Simulation summary

Ag substituting for Y in YSi2 [P6/mmm] (1 in 8) was studied in r2SCAN+SOC, where its density of states N(E) averaged over approximately E_F ± 0.4 eV equals 0.458 states/eV per atom.